| Crystal | Space group | System | Theory | Remark | Result |
|---|---|---|---|---|---|
| CdTm2Ge2 | P4/mbm, tetragonal | conduction electrons | HSE06 hybrid DFT | - | 900 K Seebeck coefficient when doped to 1e+18 carriers per cubic centimeter 6 μV/K; 900 K Seebeck coefficient when doped to 1e+19 carriers per cubic centimeter 6 μV/K; 900 K Seebeck coefficient when doped to 1e+20 carriers per cubic centimeter 6 μV/K; 900 K Seebeck coefficient when doped to 1e+21 carriers per cubic centimeter 7 μV/K |
| CeRbS2 | R-3m, rhombohedral | - | r²SCAN+rVV10 | - | net magnetization 0.25 μB/atom |
| Ni2W4C | Fd-3m, cubic | - | r2SCAN meta-GGA | - | averaged W self-IFC 266 N/m; averaged Ni self-IFC 187 N/m; averaged C self-IFC 304 N/m |
| SmTlS2 | R-3m, rhombohedral | holes | HSE06 hybrid DFT | - | (PF/τ)_max (300 K) 2.6 ×10¹⁰ W/(m K² s); (PF/τ)_max (600 K) 7.2 ×10¹⁰ W/(m K² s); (PF/τ)_max (900 K) 13 ×10¹⁰ W/(m K² s) |
| InBa | Cmcm, orthorhombic | holes | HSE06+SOC | - | 600 K Seebeck coefficient when doped to 1e+18 carriers per cubic centimeter -2 μV/K; 600 K Seebeck coefficient when doped to 1e+19 carriers per cubic centimeter -2 μV/K; 600 K Seebeck coefficient when doped to 1e+20 carriers per cubic centimeter -1 μV/K; 600 K Seebeck coefficient when doped to 1e+21 carriers per cubic centimeter 2 μV/K |
| AlZn2CuSe4 | I-42m, tetragonal | T = 600 K | r2SCAN meta-GGA | - | phononic part of the thermal conductivity 3.7 W/(m·K); kL (no isotope scattering) 3.7 W/(m·K); lattice thermal conductivity κL for 100 nm grains 2.2 W/(m·K); lattice thermal diffusivity (D_lat) 2.0 mm²/s; heat capacity at constant volume (Cv) 1.84 MJ/(m³ K); anharmonic phonon line width in % of frequency (heat-capacity-weighted average) 3.6 |
| SrH4P2O6 | P-1, triclinic | conduction electrons | HSE06+SOC | - | (PF/τ)_max (300 K) 15 ×10¹⁰ W/(m K² s); (PF/τ)_max (600 K) 25 ×10¹⁰ W/(m K² s); (PF/τ)_max (900 K) 27 ×10¹⁰ W/(m K² s) |
| PtAg2F6 | R-3, rhombohedral | holes | r²SCAN+SOC | The holes are so heavy that they may hop rather than move in bands, which the calculation assumes | 900 K Seebeck coefficient when doped to 1e+18 carriers per cubic centimeter 938 μV/K; 900 K Seebeck coefficient when doped to 1e+19 carriers per cubic centimeter 740 μV/K; 900 K Seebeck coefficient when doped to 1e+20 carriers per cubic centimeter 541 μV/K; 900 K Seebeck coefficient when doped to 1e+21 carriers per cubic centimeter 343 μV/K |
| HfO2 | Pca21 | - | r2SCAN meta-GGA | - | average longitudinal optical (LO) phonon energy 76 meV |
| AlScBa2S5 | Cmc21, orthorhombic | - | r²SCAN+rVV10 | - | max. phonon frequency 509 1/cm; maximum longitudinal phonon frequency at the Gamma point 509 1/cm; phonon band center 205 1/cm; equivalent Debye temperature for the first phonon frequency moment 393 K; width of the largest phonon bandgap 33 1/cm; energy of zero-point lattice vibrations 38.1 meV/atom |
| Cu2HgSnTe2Se2 | C2 | at 300 K | r²SCAN+rVV10 | - | grain-interior phonon thermal conductivity parallel to a at 100 nm grain size 0.91 W/(m·K); intragranular κ_lat along the b axis (grain size 100 nm) 1.2 W/(m·K); lattice thermal conductivity along the c axis within a single 100 nm grain 1.2 W/(m·K) |
| NbZrO4F | P2221, orthorhombic | holes | r²SCAN+SOC | - | 900 K Seebeck coefficient when doped to 1e+18 carriers per cubic centimeter 802 μV/K; 900 K Seebeck coefficient when doped to 1e+19 carriers per cubic centimeter 604 μV/K; 900 K Seebeck coefficient when doped to 1e+20 carriers per cubic centimeter 407 μV/K; 900 K Seebeck coefficient when doped to 1e+21 carriers per cubic centimeter 216 μV/K |
| GdOs2B2 | Fddd | - | DFT (PBEsol) | - | current-weighted MFP at 300 K 5.7 nm; spin polarisation of the current towards the majority spin -35 % |
| ZnDyCsSe3 | Cmcm, orthorhombic | - | r²SCAN+rVV10 | - | centroid of the Cs-projected phonon DOS 58 1/cm; centroid of the Dy-projected phonon DOS 102 1/cm; centroid of the Zn-projected phonon DOS 143 1/cm; centroid of the Se-projected phonon DOS 140 1/cm |
| SrLi2SiO4 | P3121, trigonal | T = 600 K | r2SCAN meta-GGA | - | phononic part of the thermal conductivity 2.2 W/(m·K); kL (no isotope scattering) 2.2 W/(m·K); lattice thermal conductivity κL for 100 nm grains 1.9 W/(m·K); lattice thermal diffusivity (D_lat) 0.66 mm²/s; heat capacity at constant volume (Cv) 3.29 MJ/(m³ K); anharmonic phonon line width in % of frequency (heat-capacity-weighted average) 4.4 |
| beta-Sr2SiO4 | - | - | r2SCAN meta-GGA | - | frequency of the strongest IR mode 902 1/cm; intensity of the strongest IR band 735 km/mol; infrared intensity sum 4216 km/mol; max. polar LO freq. 1025 1/cm |